Simulation summary

## Ti₃GaAl₂ (Cmmm, orthorhombic)
HSE06 hybrid DFT results
Debye temperature from elastic constants: 559.5 K

## chalcopyrite ZnGeN₂
GGA-PBEsol results
Debye temperature from elastic constants: 591.0 K

## YIrAl₂ (Cmcm, orthorhombic)
GGA-PBEsol results
Debye temperature from elastic constants: 310.7 K

## VReP₂ (P3̄m1, trigonal)
GGA-PBEsol results
Debye temperature from elastic constants: 548.2 K

## V2Fe (Cmcm)
GGA-PBEsol results
Debye temperature from elastic constants: 518.2 K

## NbRh₂Cu (P4/mmm, tetragonal)
GGA-PBEsol results
Debye temperature from elastic constants: 439.5 K

## CsLiMgTe₂ (C2/m, monoclinic)
GGA-PBEsol results
Debye temperature from elastic constants: 169.1 K

## MgY2Ag (P4/mmm)
HSE06 hybrid DFT results
Debye temperature from elastic constants: 271.4 K

## ordered PbGe₀.₅Sn₀.₅ (P4̄m2, tetragonal)
GGA-PBEsol results
Debye temperature from elastic constants: 151.9 K

## CsCu₃SSe (P3m1, trigonal)
GGA-PBEsol results
Debye temperature from elastic constants: 163.4 K

## BaS3 (Cmcm)
GGA-PBEsol results
Debye temperature from elastic constants: 185.2 K

## ScInAlN₃ (P3m1, trigonal)
GGA-PBEsol results
Debye temperature from elastic constants: 695.7 K

## Ag3Cu2 (C2/m)
PET-OMAD-S (machine-learned potential) results
Debye temperature from elastic constants: 235.1 K

## TaVNbRu (P4mm, tetragonal)
HSE06 hybrid DFT results
Debye temperature from elastic constants: 374.3 K

## ScV5 (Cmmm)
GGA-PBEsol results
Debye temperature from elastic constants: 274.9 K

## BaSrCd2O2S2 (P3m1)
GGA-PBEsol results
Debye temperature from elastic constants: 252.4 K